First-principles data

ordered Cd0.8Zn0.2Te [R3m, #160] / derived from HSE06, and from the study of doping limits (r²SCAN+rVV10, against HSE06's band edges) / span between the two doping limits 2.00 eV
CuAuS [Cmcm, #63] / r2SCAN / shear modulus 11 GPa / Young's modulus 32 GPa